compound	space group	method	remark	energy of mixing from Ta2MoO6 and Ta2WO6 in the P-31m structure [meV/atom]
Ta4MoWO12	C2/m	PBEsol	doubtful: the cell and its end members may not have kept one structure	2.780